Calculated properties

bare Au(111) surface, ordered monolayer of the carboxylic acid C12H24O2 (R-COOH → RCOO* + ½ H2, R = undecyl), grafting density 5.49 molecules/nm², 2 per simulation cell | rev-vdW-DF2 (remark: this kind of calculation missed its lab check; such tilts were far too large; without the herringbone reconstruction) | average angle between the molecular tails and the surface normal 29 degrees
α-quartz SiO2(0001) with 9.7 geminal silanols per nm², ordered monolayer of the aminosilane C11H19NSi (O-H* + R-SiMe2(NMe2) → O-SiMe2R* + HNMe2, R = benzyl), 2.44 molecules per nm², 2 per cell | rev-vdW-DF2 (remark: this kind of calculation missed its lab check; such tilts were far too large) | average angle between the molecular tails and the surface normal 23.5 degrees
bare hexagonal La2O3(0001), ordered monolayer of the alcohol C4H10O (R-OH → RO* + H*, R = butyl, H* on a surface anion), 2.99 molecules per nm², 2 per cell | rev-vdW-DF2 (remark: this kind of calculation missed its lab check; such tilts were far too large; includes a rearrangement of the surface) | average angle between the molecular tails and the surface normal 67.5 degrees
bare Ir(111) surface, ordered monolayer of the thiol C7H8S (R-SH → RS* + ½ H2, R = benzyl), grafting density 3.93 molecules/nm², 2 per simulation cell | rev-vdW-DF2 (remark: this kind of calculation missed its lab check; such tilts were far too large) | average angle between the molecular tails and the surface normal 42 degrees